First-principles data

## amorphous mixed oxide of indium, gallium and zinc in the atomic proportions 1:3:6, Ga atom (bonded to 5 O; 3.52 Å from the defect) at an O vacancy with one H 3.6 Å away (charge -1; as H on metal; the missing O was bonded to 4 Zn; the metals nearest to the vacant site are Zn at 1.6 Å, In at 1.6 Å, Zn at 1.9 Å, Zn at 3.3 Å and Zn at 3.5 Å)
LAK on r2SCAN geometries results
remark: such values missed their lab check; a learned potential made the glass; metals trap two of the electrons, and in HSE06 such forms are almost never as stable as charge +1
⁷¹Ga quadrupole coupling C_Q (eQV_zz/h): 9.6 MHz